Calculated properties

Crystal & Space group & System & Theory & Remark & Result \\
\hline
molybdenite (MoS2) & P6_3/mmc & Nb substitutional on Mo (Nb_Mo), 2H polytype, at the measured lattice, charge -1, atom: Mo with 6 S at 2.40 to 2.41 Å, 3.2 Å from the defect & PBEsol ΔSCF on r2SCAN geometries & such values missed their lab check, which had only other elements & binding-energy shift of the Mo 3d photoemission peak from its position in the defect-free material -0.47 eV \\
HfZrO4 & Pc & Ta substitutional on Hf (Ta_Hf), polar orthorhombic phase, Hf and Zr in alternate (001) planes, charge -2, spin 1/2, about C1 symmetry, nucleus: O with 2 Zr at 2.03 to 2.12 Å and 1 Ta at 2.06 Å, 2.06 Å from the atom with the most spin & DD-PBE0 on HSE06 geometries & this charge is never the stable one & isotropic hyperfine interaction with the oxygen-17 nucleus -1.75 MHz; anisotropic ¹⁷O hyperfine coupling constant b (A∥ = a + 2b) -5.09 MHz; ¹⁷O quadrupole coupling constant 2.42 MHz; net unpaired spin inside the atomic Voronoi polyhedron 0.051 electrons \\
(V_O + F) complex near the SiO2/4H-SiC interface, polar faces & - & 0.7 Å into the amorphous SiO2 from interface 2, the C face (000-1) of 4H-SiC against SiO2 & HISS & one site in one model; its depth differs with its charge; not checked against measurements & detachment energy of fluorine as a free atom, with the charge state staying at 0 4.87 eV; detachment energy of fluorine as a free atom, with the charge state staying at -1 7.08 eV; binding energy with respect to free atomic fluorine (positive when bound) for EF at the valence band edge of 4H-SiC 4.87 eV; F binding energy relative to the gas-phase atom (positive when bound, EF midway between the VBM and CBM of 4H-SiC) 4.87 eV; binding energy with respect to free atomic fluorine for a Fermi level at the 4H-SiC conduction-band edge (positive means favourable) 6.33 eV \\
bixbyite Y2O3 & - & Si substitutional on Y (Si_Y), charge +2, spin 1/2, on the Y site with 6 O at a mean 2.28 Å, about C1 symmetry, nucleus: O with 1 Si at 1.68 Å and 3 Y at 2.48 to 2.78 Å, 2.75 Å from the atom with the most spin & DD-PBE0 on HSE06 geometries & - & isotropic hyperfine interaction with the oxygen-17 nucleus -7.73 MHz; anisotropic ¹⁷O hyperfine coupling constant b (A∥ = a + 2b) -9.25 MHz; ¹⁷O quadrupole coupling constant -3.86 MHz; net unpaired spin inside the atomic Voronoi polyhedron 0.050 electrons \\
gas-phase dissociative ionization e⁻ + Sn(OH)(iPr-amd) → Sn(OH) + iPr-amd⁺ (rearranged) + 2 e⁻ & - & iPr-amd: N,N'-diisopropylacetamidinato & B2GP-PLYP-D3(BJ)//ωB97X-D3(BJ) & not checked against measurements & thermodynamic threshold energy at 0 K 9.16 eV \\
monoclinic ZrO2 & P2_1/c & complex of a C substitutional on O and a Sr substitutional on Zr (C_O–Sr_Zr), q = -2, 4-fold coordinated O site, host O–Zr bond lengths 2.15–2.27 Å & r²SCAN & - & q_Bader(O) for one atom 2.4 Å from the defect center -1.35 e; q_Bader(O) for one atom 2.5 Å from the defect center -1.34 e; q_Bader(Zr) for one atom 2.5 Å from the defect center 2.46 e; q_Bader(Zr) for one atom 2.6 Å from the defect center 2.48 e; q_Bader(O) for one atom 2.7 Å from the defect center -1.19 e; q_Bader(Zr) for one atom 2.9 Å from the defect center 2.57 e \\
wurtzite ZnO & - & Pb substitutional on Zn (Pb_Zn), M_tot = 1 μ_B at q = +1, M_tot = 0 μ_B at q = 0 & DD-r2SCAN & such values missed their lab check & PL band width W(0 K) for electron capture by the +1 state 0.43 eV; emission FWHM at 0 K for hole capture in charge state 0 0.44 eV \\
amorphous In-Ga oxide (In:Ga = 1:2) & - & O atom (bonded to 3 Ga; 3.24 Å from the defect) at an O vacancy holding one H (charge -1; as H on metal; the missing O was bonded to 3 Ga; nearest metals Ga at 1.9 Å, Ga at 2.1 Å, Ga at 2.4 Å, Ga at 2.7 Å and Ga at 3.4 Å) & r²SCAN & such values missed their lab check; a learned potential made the glass; it may ionize in a larger cell; metals trap two of the electrons, and in HSE06 such forms are almost never as stable as charge +1 & ¹⁷O NMR quadrupolar coupling parameter C_Q 5.16 MHz; EFG tensor asymmetry 0.56 \\
3C-SiC & F-43m & Si on C's site, 3C polytype, charge +1, spin 1/2, about Cs symmetry & r2SCAN on HSE06 geometries & - & N↑ − N↓ summed over all C atoms 0.57 electrons; N↑ − N↓ summed over all Si atoms 0.43 electrons \\
bare (100) face of diamond, reconstructed 2×1 with symmetric dimers & - & surface C atom (bonded to 3 C, and to Si of the adsorbate; 0.2 Å above the adsorbate-free surface's top heavy atom) beside reacted SiMe3Cl (split into C2H6ClSi (on C) and CH3 (on C)), at a coverage of 0.99/nm² & r2SCAN on r2SCAN+rVV10 geometries & other products may be lower & Bader charge on C in the ground state -0.62 e; Bader atomic charge q(C) in the core-hole final state, hole charge counted -1.15 e \\
amorphous HfO2 with 6.7 OH groups/nm² & - & C atom (in C12H33HfN4; bonded to 3 H and C; one of 4 alike) of reacted Hf(NEtMe)4 (turned into C12H33HfN4 (with H from the slab, on O)), at a coverage of 0.42/nm² & PBEsol ΔSCF on r2SCAN+rVV10 geometries & not checked against measurements; one small patch, and a learned potential made the glass; other products may be lower & C 1s binding energy shift relative to C bonded to 3 H and one C in gas-phase Hf(NEtMe)4 -0.74 eV \\
beta-Si3N4 & - & Ir substitutional on Si (Ir_Si), +1 charge state, 1 × 10²⁰ defects per cm³, excluding phonon scattering by free carriers & HSE06 (partly with r2SCAN force constants) + T-matrix and Boltzmann transport & the same calculation in r2SCAN missed its lab check on dopants that give free carriers; the defect's scattering is probably a little low; this method makes the pure crystal's conductivity far too high & mean defect scattering rate of 2 THz phonons 32 ns⁻¹; mean defect scattering rate of 3 THz phonons 310 ns⁻¹; mean defect scattering rate of 4 THz phonons 420 ns⁻¹; mean defect scattering rate of 6 THz phonons 140 ns⁻¹; mean defect scattering rate of 8 THz phonons 160 ns⁻¹; mean defect scattering rate of 12 THz phonons 150 ns⁻¹ \\
Ga_Mo in free-standing monolayer 2H-MoTe2 & - & - & HSE & - & most positive stable charge state 1 e; most negative stable charge state -2 e \\
parallel bilayer of GaSe-type AlS on GaS in AbbA BccB stacking & - & anion positions in capital letters, lowest plane first, strained to remove the lattice mismatch & HSE06 on r2SCAN+rVV10 geometries & not checked against measurements & vacuum-aligned VBM (upper-side vacuum as zero, at 0.20 of the Γ-to-K path) -6.533 eV; layer-resolved VBM weight (layer 1, numbered bottom to top) 56 %; layer-resolved VBM weight (layer 2, numbered bottom to top) 44 %; conduction band edge at M with respect to the vacuum level above the slab -3.953 eV; contribution of layer 1 from the bottom to the conduction band minimum 5 %; contribution of layer 2 from the bottom to the conduction band minimum 95 % \\
aqueous SiF3-SiH2PH2 & - & before any attack on the bond shown by the dash & B3LYP-D4/C-PCM & - & Si–Si(leaving group) distance 2.330 angstrom \\
amorphous In-Ga-Zn oxide (In:Ga:Zn = 3:2:1) & - & O atom (bonded to 2 In and 2 Ga at 1.87 to 2.43 Å), defect-free, quenched sample 3 & r²SCAN & such values missed their lab check; a learned potential made the glass & ¹⁷O NMR quadrupolar coupling parameter C_Q 2.66 MHz; EFG tensor asymmetry 0.62 \\
zincblende CdTe & F-43m & vacancy on the Te sublattice (V_Te), M_tot = 1 μ_B at q = +1, M_tot = 0 μ_B at q = 0 & DD-r2SCAN & one charge is never the lowest (negative U); such values missed their lab check & vertical optical transition energy for electron ionization at q = 0 1.74 eV; vertical luminescence energy for valence-band hole capture, initial defect charge 0 0.06 eV \\
a-Ga-Zn-O (cation ratio Ga:Zn = 2:1) & - & 12 non-hydroxyl O atoms (those within 4 Å of the defect) at interstitial H (charge +1; as a hydroxyl; nearest metals Ga at 2.5 Å, Ga at 2.6 Å, Ga at 2.7 Å, Zn at 2.9 Å and Ga at 2.9 Å) & r²SCAN & not checked against measurements; a learned potential made the glass; includes a lasting rearrangement of the glass; without the cell's charged background, about 0.2 eV higher per unit of positive charge & site-averaged initial-state O 1s CLBE shift relative to the same sites without the defect 0.13 eV \\
entrance-channel complex of the gas-phase HfH3I + BH3 → HfH4 + BH2I exchange reaction & - & spin singlet & ωB97X-D3(BJ) & - & interatomic distance R(Hf-I) for the bond cleaved during the reaction 2.66 angstrom; hafnium-iodine bond order from Mayer analysis for the bond that the reaction breaks 1.19; interatomic distance R(B-H) for the bond cleaved during the reaction 1.26 angstrom; boron-hydrogen bond order from Mayer analysis for the bond that the reaction breaks 0.64; Hf–H distance (bond formed in the reaction) 2.08 angstrom; Mayer bond index of the Hf-H bond that the reaction creates 0.33 \\
tetragonal SrTiO3 & I4/mcm & Ir on Ti's site, charge +1, spin 1, about C1 symmetry, nucleus: Ti with 6 O at 1.86 to 2.11 Å, 3.99 Å from the atom with the most spin, mean of 2 alike & HSE & some of the distortion may be the host's own & net unpaired spin inside the atomic Voronoi polyhedron -0.002 electrons; p-projected spin magnetization within the atom's PAW sphere -0.001 electrons; atomic d spin population ρd (PAW sphere) -0.002 electrons \\
bixbyite In2O3 & - & complex of a N substitutional on O and a vacancy on the In sublattice (N_O–V_In), charge 0, spin 1, on the In site with 6 O at a mean 2.19 Å, about C1 symmetry, nucleus: In with 5 O at 2.09 to 2.18 Å, 3.47 Å from the atom with the most spin & DD-PBE0 on HSE06 geometries & - & quadrupolar coupling constant CQ of ¹¹⁵In 322 MHz; net unpaired spin inside the atomic Voronoi polyhedron 0.009 electrons \\
amorphous In-Ga-Zn-O (In:Ga:Zn = 10:1:1) & - & In atom (bonded to 5 O; 3.67 Å from the defect) at interstitial H (charge -1; as H on metal; nearest metals In at 1.8 Å, Ga at 2.3 Å, In at 2.9 Å, In at 2.9 Å and In at 3.7 Å) & r²SCAN & such values missed their lab check, which had only other elements; a learned potential made the glass; usually not the lowest form at this charge; the sign means little, as η is near 1 & ¹¹⁵In NMR quadrupolar coupling parameter C_Q 136 MHz; EFG tensor asymmetry 0.90 \\
zincblende SiGe & - & Au substitutional on Si (Au_Si), alloy with ordered site occupancy, spin-only moment 1 μ_B at charge state 0, 0 μ_B at charge state -1 & DD-r2SCAN & the spin is unsure; from an extrapolated curve; such barriers missed their lab check, and real ones can be far lower & classical hole-capture energy barrier from the crossing of the configuration-coordinate curves, initial charge -1 0.62 eV \\
the reaction Al(CH3)2Cl* → Al(CH3)2* + Cl* on Al-terminated RuAl(100) precovered with 3.1 (Cp) per nm² & - & 1.61 nm² cell & harmonic transition-state theory on optB88-vdW//rev-vdW-DF2 & the same calculation in rev-vdW-DF2 missed its lab check on clean surfaces' barriers; the barrier may be far too high, as the top wasn't joined to the reactant; no saddle, as the path falls straight to the products; may be too fast, as any rise to the separated fragments isn't counted & log10 kf(200 °C) in s⁻¹ 2.1; log10 kf(300 °C) in s⁻¹ 3.4; log10 kf(400 °C) in s⁻¹ 4.3 \\
RhAl & Pm-3m & Ga diffusing by the vacancy mechanism, Al-site species + V_Al pair, chemical-potential range cut off by elemental precipitation or spontaneous vacancies, stability against other compounds not imposed & PBEsol on r2SCAN geometries & the same calculation in r2SCAN missed its lab check; diffusion in real samples may be far faster & activation energy for diffusion including vacancy formation in the rhodium-rich limit 2.08 eV; activation energy for diffusion including vacancy formation in the aluminum-rich limit 4.02 eV \\
H-passivated Ge(111) surface with one H bonded to each top-layer Ge & - & band of the bend of GeH bonded to three Ge (10 modes per cell) at the reacting site before the step Ge-H* + MoO2Cl2 → Ge-MoO2Cl* + HCl, cell covering 1.2 square nanometres & r2SCAN+rVV10 & - & intensity-weighted band center in the harmonic approximation 569 cm-1; ω_harm (D in place of H) 406 cm-1 \\
the aqueous cleavage of the Si-O bond of Si(OH)2F-OSiH3 (a cluster model of SiO2) by water & - & 6 further explicit waters, in pure water, associative path & PBE0-D3(BJ)/SMD//B3LYP-D4 & this method missed its lab check & ΔG‡(25 °C, largest rise from reactants or any earlier minimum) 48.2 kJ/mol; log10 k (Eyring, per bond, k in s⁻¹, 25 °C, pure water) 4.4 \\
fluorinated α-Al2O3 (0001) surface with an F coverage of 10.2 nm⁻² & - & reaction Al* + CH3CN(g) → Al(CH3CN)* at a top Al atom (originally bonded to 3 F and 3 O), after surface restructuring, in a cell of 1.37 nm² & HSE06-D3(BJ)//r2SCAN+rVV10 & not checked against measurements; the surface has many rebuilt forms, and lower ones may exist & reaction energy of ligand uptake -2.09 eV \\
a-In-Zn-O (cation ratio In:Zn = 2:1) & - & O atom (bonded to 3 In and 1 Zn at 2.04 to 2.17 Å) (the lower in coupling of 2 such), quenched structure 5, no defects & HSE06 on r2SCAN geometries & such values missed their lab check; a learned potential made the glass; the sign means little, as η is near 1 & ¹⁷O NMR quadrupolar coupling parameter C_Q -0.97 MHz \\
O vacancy holding one H in amorphous In-Ge oxide (In:Ge = 5:1) & - & - & r²SCAN & a learned potential made the glass; not checked against measurements; leaves out levels buried in the valence band; some of its traps are shallow in r2SCAN, and may ionise in a larger cell & inter-site standard deviation of the occupied defect-state Kohn-Sham eigenvalue, charge -1 0.31 eV \\
α-GaN & - & Ru substitutional on Ga (Ru_Ga), charge -1, spin 2, about Cs symmetry, nucleus: Ga with 4 N at 1.91 to 1.96 Å, 3.22 Å from the atom with the most spin, mean of 4 alike & HSE & the ground state is unsure & CQ(⁶⁹Ga) -11.0 MHz; asymmetry parameter of the electric-field-gradient (EFG) tensor 0.17; net unpaired spin inside the atomic Voronoi polyhedron 0.016 electrons; PAW-sphere s spin population of the atom 0.003 electrons; p-projected spin magnetization within the atom's PAW sphere 0.004 electrons; atomic d spin population ρd (PAW sphere) 0.005 electrons \\
amorphous In-Ga-Zn-O (In:Ga:Zn = 1:1:2) & - & O atom (bonded to 2 In and 2 Zn; 2.97 Å from the defect) at an O vacancy holding one H (charge -1; as H on metal; the missing O was bonded to 1 In, 1 Ga and 2 Zn; nearest metals In at 1.7 Å, Zn at 2.1 Å, Zn at 2.2 Å, Ga at 2.6 Å and Ga at 3.5 Å) & r²SCAN & not checked against measurements; a learned potential made the glass; metals trap two of the electrons, and in HSE06 such forms are almost never as stable as charge +1; without the cell's charged background, about 0.2 eV higher per unit of positive charge; with the core hole its sign may differ & initial-state O 1s binding energy relative to the average for oxygen in the defect-free film 0.48 eV; O 1s binding energy shift in the initial-state approximation, relative to the same atom without the defect -0.02 eV \\